r²SCAN with HSE06's shift predicts that a-As₂₆Te₇₄ (at.%) (remark: a learned potential made the glass) has a real part of the refractive index at 1550 nm of 4.635.

r²SCAN with HSE06's shift gives a-Ge₅Te₇₉Se₁₆ (at.%) (remark: a learned potential made the glass) a real part of the refractive index at 1550 nm of 4.490.

r²SCAN with HSE06's shift predicts that a-As₅Te₅₉Se₃₆ (at.%) (remark: a learned potential made the glass) has a real part of the refractive index at 1550 nm of 4.356.

r²SCAN with HSE06's shift gives amorphous Sb49S27Se24 (remark: a learned potential made the glass) a real part of the refractive index at 1550 nm of 3.437.

r²SCAN with HSE06's shift predicts that a-Ge₁₃Te₃₇S₅₀ (at.%) (remark: a learned potential made the glass) has a real part of the refractive index at 1550 nm of 3.131.

r²SCAN with HSE06's shift predicts that a-As₅Te₉₀Se₅ (at.%) (remark: a learned potential made the glass) has a real part of the refractive index at 1550 nm of 4.939.

r²SCAN with HSE06's shift gives a-Ge₃₈Sb₃₂Te₁₈Se₁₂ (at.%) (remark: a learned potential made the glass) a real part of the refractive index at 1550 nm of 5.131.

r²SCAN with HSE06's shift predicts that a-Ge₂₇Te₂₈Se₄₅ (at.%) (remark: a learned potential made the glass) has a real part of the refractive index at 1550 nm of 2.887.

r²SCAN with HSE06's shift predicts that amorphous Sn11Te89 (remark: a learned potential made the glass) has a real part of the refractive index at 1550 nm of 5.413.

r²SCAN with HSE06's shift predicts that a-Ge₁₄Te₃₆Se₂₅S₂₅ (at.%) (remark: a learned potential made the glass) has a real part of the refractive index at 1550 nm of 3.226.

r²SCAN with HSE06's shift predicts that a-As₉Se₄₁S₅₀ (at.%) (remark: a learned potential made the glass) has a real part of the refractive index at 1550 nm of 2.301.

r²SCAN with HSE06's shift predicts that amorphous Ge26Se41S33 (remark: a learned potential made the glass) has a real part of the refractive index at 1550 nm of 2.275.

r²SCAN with HSE06's shift gives amorphous Sb60Ge10S21Te9 (remark: a learned potential made the glass) a real part of the refractive index at 1550 nm of 4.961.

r²SCAN with HSE06's shift gives a-Ge₉P₁₂Te₄₁S₃₈ (at.%) (remark: a learned potential made the glass) a real part of the refractive index at 1550 nm of 3.402.

r²SCAN with HSE06's shift predicts that amorphous Ge46Sb19As5Te30 (remark: a learned potential made the glass) has a real part of the refractive index at 1550 nm of 4.995.

r²SCAN with HSE06's shift predicts that a-Te₅₀As₃₀Ge₂₀ (remark: a learned potential made the glass) has a real part of the refractive index at 1550 nm of 4.196.